First-principles data

compound & case & theory & remark & result \\
\hline
initially bare α-Al2O3(0001), then modified (O replaced by 2 Cl: 2.9 per nm²) & recoil ejection of AlCl from the surface, kick along the outward normal to the group fragment of 1 Al and 1 Cl as a whole, which has 2 Al-O and 2 Al-Cl bonds to the surface and whose Al lies 1.64 Å below the highest atom, 1.37 nm² cell at 0 K, one trajectory after a recoil of 9.496 eV & r2SCAN molecular dynamics & may be off, as the trajectory didn't conserve energy well & angle of its flight from the normal (as the AlCl3 comes clear) 49 degrees; kinetic energy of its lateral motion (as the AlCl3 comes clear) 0.63 eV; kinetic energy of its rotation and vibration (as the AlCl3 comes clear) 2.34 eV; kinetic energy of the slab (as the AlCl3 comes clear) 0.84 eV; largest displacement in the slab (as the AlCl3 comes clear) 0.35 Å \\
elementary step Ni(CH$_3$)Cl(ads) + H(ads) → NiCl(ads) + CH$_4$(ads) on the Al-terminated (10-11) surface of Ni$_2$Al$_3$ & - & harmonic transition-state theory on RPBE//rev-vdW-DF2 & the saddle is only one stage's, and another may be higher; DFT didn't follow the whole path & log10 of the forward rate constant in s⁻¹ (200 °C, per site at unit coverages) 0.8; log10 of the forward rate constant in s⁻¹ (300 °C, per site at unit coverages) 3.0; log10 of the forward rate constant in s⁻¹ (400 °C, per site at unit coverages) 4.5; log10 of the backward rate constant in s⁻¹ (300 °C, per site at unit coverages) 0.2 \\
cleavage of hydrogen from surface-bound COOH, with CO$_2$ and H both staying adsorbed, on NiAl(100) terminated by aluminum & - & optB88-vdW//rev-vdW-DF2 & the same calculation in rev-vdW-DF2 missed its lab check & activation barrier from the adsorbed reactant 0.76 eV \\
cleavage of the Hf–O bond by H$_3$PO$_4$ in water for the HfF$_3$-OHf(OH)$_3$ cluster model of HfO$_2$ & 3 further explicit waters, etchant at 1 mol/L, an alternative to the lowest path found, a path on which the metal first binds the new group & PBE0-D3(BJ)/SMD//B3LYP-D4 & this method missed its lab check; the metal has fewer neighbors than in many solids, so may react far more easily than its film; the metal may hold too few waters; ωB97M-V's barriers on metals are below measured ones; forms with a further bridge, which can be much lower, were left out & Gibbs energy barrier at 25 °C (largest rise from the reactants or any minimum reached first) 46.2 kJ/mol \\
bare, unpassivated (110) GaAs & adsorbed product of the step AlMe3 → AlMe2* + Me*, coverage 0.74 per nm² & r2SCAN on r2SCAN+rVV10 geometries & the product may have lower forms & shift of the vacuum level by the adsorbate (relative to the adsorbate-free surface) -0.18 eV \\
cubic diamond (C) & Mo on a lattice site, charge -1, spin 1/2, about D2d symmetry & DD-PBE0 on HSE06 geometries & - & net spin on all the C atoms 0.29 electrons; net spin on all the Mo atoms 0.71 electrons \\
amorphous In-Zn-O with In:Zn = 5:1 & O atom (bonded to 2 In and 1 Zn; to 3 In and 1 Zn without the defect; 2.73 Å from the defect) at an O vacancy (charge +2; the missing O was bonded to 4 In; nearest metals In at 2.0 Å, In at 2.5 Å, In at 2.9 Å, In at 3.0 Å and Zn at 3.2 Å) & r²SCAN & not checked against measurements; a learned potential made the glass; includes a lasting rearrangement of the glass; without the cell's charged background, about 0.2 eV higher per unit of positive charge; with the core hole its sign may differ & initial-state O 1s binding-energy shift (relative to its element's mean in the defect-free film) 0.47 eV; initial-state O 1s binding-energy shift (relative to the same atom without the defect) 0.21 eV \\
freestanding Hf$_{0.5}$Zr$_{0.5}$O$_2$ membrane with (-111) faces and 6 cation layers, derived from the monoclinic P21/c polymorph & Hf and Zr in alternate planes, with 2 H2O taken up on each face, doped with 2 N for O and 1 O vacancy per 44 Å² cell, dopants in the middle layers & r2SCAN+rVV10 & not checked against measurements & solution energy (taking up NH3 and giving off H2O) 3.304 eV per N \\
argutite (GeO$_2$) & Ir substitutional on Ge & DD-RSH-CAM & - & emission width at 300 K (electron capture at charge +1) 0.67 eV \\
c-Si & W on a lattice site, charge -1, spin 1/2, about D2d symmetry, nucleus: Si with 4 Si at 2.35 to 2.36 Å, 3.88 Å from the atom with the most spin, mean of 8 alike & HSE & - & net spin on the atom (in its Voronoi cell) 0.004 electrons; net p spin on the atom (in its PAW sphere) 0.002 electrons \\
amorphous phase of In-Ga-Zn-O with 3:1:1 cation stoichiometry & O atom (bonded to 2 In, 1 Ga and 1 Zn; 3.99 Å from the defect) at interstitial H (charge -1; as a hydroxyl; nearest metals In at 2.7 Å, In at 2.7 Å, In at 2.7 Å, In at 2.8 Å and Ga at 3.1 Å) & r²SCAN & such values missed their lab check; a learned potential made the glass; metals trap two of the electrons, and in HSE06 such forms are almost never as stable as charge +1; includes a lasting rearrangement of the glass & quadrupole coupling C_Q of ¹⁷O 1.66 MHz; field-gradient asymmetry η 0.20 \\
amorphous In-Zn-O with In:Zn = 2:1 & Zn atom (bonded to 5 O; 3.85 Å from the defect) at an O vacancy holding two H (charge 0; as two H on metals; the missing O was bonded to 4 In; nearest metals In at 1.9 Å, In at 2.1 Å, In at 2.4 Å, In at 2.6 Å and In at 3.4 Å) & r²SCAN & such values missed their lab check; a learned potential made the glass; the sign means little, as η is near 1 & quadrupole coupling C_Q of ⁶⁷Zn 18.0 MHz; field-gradient asymmetry η 1 \\